Computed values

According to DFT-LDA, titanium selenide (TiSe₃) in Cmcm, no. 63 (remark: doubtful: it includes the strain energy of another functional's geometry) has a formation energy of -0.86 eV/atom. At the MACE-MPA-0+D3(BJ) (machine-learned potential) level, cesium gold germanide (Cs₃AuGe₄) in Pmmn, no. 59 (+2.4% equibiaxial strain in (001)) shows an energy difference ΔE with respect to the unstrained lattice of 4.616 meV per atom and a ⟨σ∥⟩ (tension positive) of 0.805 GPa. At the DFT (PBEsol) level, CaMgFeGa₂ intermetallic in P4/mmm, no. 123 (remark: not the ground state; doubtful) shows a formation energy of -0.18 eV/atom. According to DFT (PBEsol), V2MoGe2 in P4/mbm (+1% biaxial strain in the (110) plane) has a mean atomic volume of 14.3 Å³/atom. According to HSE06 hybrid DFT, Ga₄AlNAs₄ in R3m, no. 160 has an average DOS within approximately ±0.2 eV of the Fermi level of 0.018 states/eV per atom. According to r2SCAN meta-GGA, lanthanum palladium platinum silicide (La₂Pd₄Pt₂Si) in C2/m, no. 12 has a formation energy of -0.96 eV/atom. At the MACE-MPA-0 (machine-learned potential) level, nickel silicide (Ni₃Si) in Fm3̄m, no. 225 shows a mean atomic volume of 10.8 Å³/atom. According to EV93, ordered Rb₀.₄Na₀.₆Br in C2/m, no. 12 (+0.5% uniaxial strain parallel to [001]) has a calculated minimum direct band gap of 4.800 eV.